{"compound": "Ta₄GaSi", "space_group": "I422", "method": "MACE-MPA-0 (machine-learned potential)", "C44 [GPa]": 99.12, "ν_VRH": 0.324, "polycrystalline longitudinal sound velocity [km/s]": 4.946, "transverse acoustic velocity v_T in polycrystalline form [km/s]": 2.525, "Debye temperature Θ_D from the average sound velocity [K]": 330.4}
{"compound": "InFeVBr₆", "space_group": "P312", "method": "DFT-HSE06", "remark": "not the ground state; doubtful: it includes the strain energy of another functional's geometry", "heat of formation [eV atom⁻¹]": -1.05}
{"compound": "SrKTlO₂", "space_group": "C2/m", "method": "GW (G0W0@PBEsol)", "calculated energy band gap [eV]": 2.97}
{"compound": "Ga₂Al₂Sb₃P₇", "space_group": "Imm2", "method": "SevenNet-0 (machine-learned potential)", "V/N [Å³ per atom]": 23.7}